Simulation summary

r2SCAN run on hexagonal Ti4CdInC2 (P-6m2) finished: density = 6.14 g cm⁻³, cohesion energy = 5.39 eV per atom, DOS(EF) = 0.397 per eV per atom
PBEsol run on RbSrAu2Sb2 (P-3m1) finished: resistivity ρ at 300 K = 21 μΩ cm